Computed values

tetragonal ordered Ge0.75Si0.25 in P-4m2 (ε_[100] = +1.5%, uniaxial) was studied in PBE, where its lowest optical phonon at the zone centre (negative if imaginary) equals 86.37 cm⁻¹.
Within PBE, tetragonal YSc2GaN4 in P4/mmm is found to have a lowest optical phonon at the zone centre (negative if imaginary) of -165.2 cm⁻¹.